[DFT (PBEsol)] (110)-oriented silicon with hydrogen surface termination outside the reaction site, band of the bend of SiH bonded to three Si (2 modes per cell) at the reacting site after the step Ge2H6(g) → Ge2H5* + H* (at two bonded surface atoms (bare Si and bare Si)), 1.3 nm² cell (remark: the product may have lower forms): mean harmonic wavenumber weighted by IR intensity = 596 cm-1
[DFT (PBEsol)] β-Si3N4(0001) with 6.0 NH2 and 6.0 NH per nm², band of the N-H stretch of weakly hydrogen-bonded NH bonded to two Si (one mode per cell) at the reacting site after the step N-H* + SiCl4 → N-SiCl3* + HCl, 1.5 nm² cell (remark: such values missed their lab check in r2SCAN+rVV10; the product may have lower forms): harmonic wavenumber = 3329 cm-1
[r²SCAN+rVV10] hydroxylated monoclinic ZrO2(-111) slab carrying 4.5 bridging OH groups per square nanometer, band of the bend of OH bonded to Hf and two Zr (the higher in wavenumber of 2 such; one mode per cell) at the reacting site after the step O-HfCl3* + H2O → O-HfCl2(OH)* + HCl (earlier: HfCl4 binds at O-H and loses Cl as HCl), 1.3 nm² cell (remark: such values missed their lab check in r2SCAN+rVV10; the product may have lower forms): harmonic wavenumber = 874 cm-1, harmonic freq. (deuterated, H → D) = 650 cm-1
[r2SCAN meta-GGA] zinc-blende InP (F-43m), P on In's site, charge 0, C3v symmetry, local vibrational mode: the 6th highest of 6, in a phonon gap (remark: its lab check passed, but had no case like this): harmonic wavenumber = 211 cm-1
[PBEsol at r²SCAN's lattice] 4H-carborundum, Mg_Si–F_i complex, 4H polytype, charge -1, C1 but nearly Cs symmetry, local vibrational mode: the 3rd highest of 6 found about its light atoms, mostly of atoms other than the defect's F and Mg (remark: the structure changed as it relaxed; further local modes may be missing; may lie within the host's longitudinal optical band): harmonic wavenumber = 963 cm-1
[r²SCAN+rVV10] α-cristobalite SiO2(101) with 4.9 single silanols per nm², band of the Si-O stretch of OH bonded to Si (mixed with the motion of the slab's own bonds; bend of OH bonded to Si; the lower in wavenumber of 2 such; one mode per cell) at the reacting site after the step O-HfI3* + H → O-HfI2* + HI (earlier: HfI4 binds at O-H and loses I as HI), 1.6 nm² cell (remark: such values missed their lab check in r2SCAN+rVV10; the product may have lower forms; less sure, as it couples to atoms that were held): harmonic wavenumber = 883 cm-1, harmonic freq. (deuterated, H → D) = 891 cm-1
[DFT (PBEsol)] Ir(111), with a quarter layer of O in fcc hollows (2×2), band of the bend of CH bonded to two C, Ir and Pt (mixed with the bend of CH bonded to two C and Pt; C-C stretch of CH bonded to two C and Pt; the 2nd highest in wavenumber of 4 such; one mode per cell) at the reacting site after the step Pt(MeCp)Me3 → C9H15Pt* + H* (Pt(MeCp)Me3 dissociates at a C-H bond of the ring's methyl), 1.0 nm² cell (remark: such values missed their lab check in r2SCAN+rVV10; the product may have lower forms): harmonic wavenumber = 982 cm-1
[DFT (PBEsol)] 2H-tungsten(IV) sulfide (P6_3/mmc, No. 194), C_S–V_S complex, 2H polytype, at the measured lattice, charge -1, Cs but nearly C3v symmetry, local vibrational mode: the 3rd highest of 3: harmonic wavenumber = 548 cm-1
[rev-vdW-DF2] amorphous InGaZnO4 slab bearing 6.9 OH per square nanometer of surface, band of the Si-H stretch of SiH3 bonded to O (the 3rd highest in wavenumber of 3 such; one mode per cell) at the reacting site before the step O-H* + O-SiH3* → (O)2SiH2* + H2 (earlier: SiH3(NiPr2) binds at O-H and loses NiPr2 as HNiPr2), 1.2 nm² cell (remark: such values missed their lab check in r2SCAN+rVV10; one small patch, and a learned potential made the glass): harmonic wavenumber = 2063 cm-1
[PBEsol at r²SCAN's lattice] zinc-blende boron monoarsenide, As_B–C_As complex, charge -1, C3v symmetry, local vibrational mode: the 2nd highest of 4, mostly of atoms other than the defect's C, 2-fold degenerate, in a phonon gap (remark: its lab check passed, but had no case like this; the cell may be too small; may depend on the cell's size and k-points): harmonic wavenumber = 571 cm-1
[PBEsol at r²SCAN's lattice] theta-Al2O3 (C2/m), Hf on Al's site next to interstitial H, charge -2, Cs symmetry, local vibrational mode: the 2nd highest of 3: harmonic frequency calculated in the 100-atom host supercell with one k-point = 1436 cm-1
[r2SCAN meta-GGA] gallium monophosphide, N_P–V_P complex, charge +1, C1 symmetry, local vibrational mode: the 2nd highest of 3: harmonic wavenumber = 466 cm-1, harmonic frequency calculated in the 64-atom host supercell with one k-point = 463 cm-1, harmonic frequency ω with nitrogen-15 substituted for the defect's nitrogen-14 atom = 452 cm-1
[rev-vdW-DF2] uncovered (111) face of aluminum, band of the antisymmetric C-H stretch of CH3 bonded to Si (6 modes per cell) at the reacting site before the step SiMe3* → SiMe2* + Me* (earlier: SiMe3(NMe2) dissociates at its bond to NMe2), 1.1 nm² cell (remark: such values missed their lab check in r2SCAN+rVV10): mean harmonic wavenumber weighted by IR intensity = 2979 cm-1
[DFT (PBEsol)] hydroxylated (-111) face of monoclinic-phase HfO2 with singly coordinated OH at 2.3 nm⁻² and bridging OH at 2.3 nm⁻², band of the Hf-F stretch of F bonded to Hf and Mo (one mode per cell) at the reacting site after the step O-MoF5* + H2O → O-MoF4(OH)* + HF (earlier: MoF6 binds at O-H and loses F as HF), 1.3 nm² cell (remark: such values missed their lab check in r2SCAN+rVV10; other bonds also changed, which the equation doesn't show; the product may have lower forms; less sure, as it couples to atoms that were held): harmonic wavenumber = 429 cm-1
[PBEsol at r²SCAN's lattice] wurtzite GaN (P63mc), Mn on Ga's site next to S on N's site, charge 0, Cs symmetry, local vibrational mode: the highest of 3, in a phonon gap (remark: its lab check passed, but had no case like this): harmonic wavenumber = 397 cm-1
[r2SCAN meta-GGA] cubic Sc2O3 (Ia-3), vacancy of O next to interstitial H, charge -1, C1 symmetry, local vibrational mode: the 2nd highest of 3: harmonic wavenumber = 1024 cm-1, harmonic frequency calculated in the 80-atom host supercell with one k-point = 1042 cm-1, harmonic frequency with the defect's H replaced by D = 760 cm-1